An O atom (neighbours Ga at 1.86 Å (which has 4 O), In at 2.10 Å (4 O), In at 2.27 Å (6 O); 3.09 Å from the defect) at an O vacancy with one H 3.0 Å away (charge 0; as H on metal; the missing O was bonded to 2 In, 1 Ga and 1 Zn; the metals nearest to the vacant site are In at 1.9 Å, In at 2.0 Å, In at 2.6 Å, In at 2.9 Å and In at 3.4 Å) in amorphous phase of In-Ga-Zn-O with 2:3:1 cation stoichiometry was studied in HSE06 on r2SCAN geometries (remark: not checked against measurements; a learned potential made the glass; the structure isn't a minimum in HSE06; this form is never the stable one in HSE06), where its oxygen-17 isotropic hyperfine coupling (HFC) equals -75.0 MHz, its smallest-magnitude ¹⁷O A-tensor principal component equals -58.0 MHz, its principal ¹⁷O hyperfine coupling constant of intermediate magnitude equals -58.0 MHz and its largest-magnitude principal value of the ¹⁷O hyperfine tensor equals -109 MHz.